## gas-phase oxidative addition of SiH2Cl2 to RhH(CO)3 to form RhH2(SiHCl2)(CO)3
r²SCAN-D4//ωB97X-D3(BJ) results
remark: the same calculation in ωB97M-V missed its lab check on transition metals' reaction enthalpies
ΔrH(298 K): -78.3 kJ mol⁻¹

## the reaction RuCl4* + AlH3* → AlH3Cl* + RuCl3* on Ru(0001)
harmonic transition-state theory on RPBE//rev-vdW-DF2 results
remark: the saddle is only one stage's, and another may be higher; DFT didn't follow the whole path
log10 of the forward rate constant in s⁻¹ at 200 °C, per site at unit coverages: 6.9
log10 of the forward rate constant in s⁻¹ at 300 °C, per site at unit coverages: 7.9
log10 of the forward rate constant in s⁻¹ at 400 °C, per site at unit coverages: 8.6
common logarithm of the rate constant of the back reaction in s⁻¹ per site, at 300 °C and unit coverages: -0.4

## interstitial F in amorphous In-Ga-Zn oxide (In:Ga:Zn = 1:3:2), at a site where it rests at charge -1 as a fluoride ion, with F bonded to Ga at 1.93 Å, Zn at 2.34 Å, Fermi level at the conduction band minimum, against ½F2
HSE06 (relaxed in HSE06) results
remark: a learned potential made the glass; not checked against measurements; one site in one model
defect formation energy E^f[X^q] for q = -1: -3.60 eV

## α-cristobalite SiO2(101) with 4.9 single silanols per nm², S atom (in a molecule with no bond to the surface; bonded to H and C; accepting an H bond from O) of intact adsorbed BuSH, coverage 0.61 per nm²
HSE06 ΔSCF on r²SCAN+rVV10 geometries results
remark: its lab check passed, but had no case like this
S 2p3/2 core-electron binding energy (CEBE) from the adsorbate-free substrate's vacuum level on a scale anchored to one measured line: 169.03 eV

## bare TiN(100), Mo atom (in MoO2; bonded to 2 O, and to N of the surface) of the adsorbed product of the step MoO2Cl* → MoO2* + Cl* (earlier: MoO2Cl2 dissociates at its bond to Cl), coverage 0.86 per nm²
RPBE ΔSCF on r²SCAN+rVV10 geometries results
remark: not checked against measurements; the product may have lower forms; less sure for a transition metal in a compound
Mo 3d5/2 core-level shift (CLS) referenced to Mo with 2 O and 2 Cl neighbors in the free MoO2Cl2 molecule, with the adsorbate-free substrate's work function added: -7.99 eV

## the gas-phase dissociation GaMe2(NiPr2) → GaMe(NiPr2) + CH3
B2GP-PLYP-D3(BJ)//ωB97X-D3(BJ) results
remark: not checked against measurements
0 K bond dissociation energy: 3.22 eV

## fcc Cu(111) / Y-terminated CrB-type YSi(010) junction, bottom layer first, 6 lower to 2 upper surface cells, strain at most 1.1%, close-packed rows parallel
DFT-r2SCAN results
remark: an idealized interface
interlayer spacing between the lower Cu and the upper YSi: 1.44 Å
d_min(Cu–Si) across the lower Cu/upper YSi interface: 2.29 Å
d_min(Cu–Y) across the lower Cu/upper YSi interface: 2.74 Å

## bare RuAl(110), Si atom (in SiH; bonded to H, and to 2 Ru of the surface) of reacted SiH3Cl (split into SiH (on Ru), 2 × H (on Ru) and Cl (on Al and Ru)), coverage 1.00 per nm²
r²SCAN on r²SCAN+rVV10 geometries results
remark: other products may be lower
ground-state partial charge on Si from Bader analysis: 1.14 e
Bader atomic charge q(Si) in the core-hole final state, hole charge counted: -0.01 e
extra electrons in the adsorbate's Bader volumes with the core hole relative to the ground state (overestimate of charge transfer): 1.80